First-principles data

We ran r2SCAN on Sc2Mo3Si4 (Pnma) and found that its heat of formation is -0.74 eV/atom.
We ran r2SCAN on a (210)-oriented YNi<sub>4</sub>Ge<sub>2</sub> surface (P4<sub>2</sub>/mnm, tetragonal) (non-spin-polarized) and found that its surface energy is 1.67 J/m².